1. ordered Cs0.5Na0.5F [R-3m]: SevenNet-0 (machine-learned potential) elastic constant C44 13.81 GPa, Poisson's ratio (Hill average) 0.335, longitudinal speed of sound in a polycrystal 3.119 km/s, transverse speed of sound in a polycrystal 1.554 km/s, elastic Debye temperature 190.8 K
2. Hg2S3Sn [P-3m1]: HSE06 calculated band gap 0.0 eV